Computed values

parallel bilayer of Bi2Te3 midway between AbCaB CaBcA and AbCaB AbCaB stacking, bottom-up stacking notation, uppercase anions by DFT (LDA) (remark: not checked against measurements) -> energy relative to AbCaB CaBcA stacking 85.79 meV per unit cell, vertical distance between the nearest atomic planes of adjacent layers 2.921 Å